DFT results

- GdHf<sub>3</sub>Ti<sub>8</sub>O<sub>23</sub>Cl (P1, #1): DFT-r2SCAN (remark: the magnetic order is undecided) net magnetization 0.2 μB per atom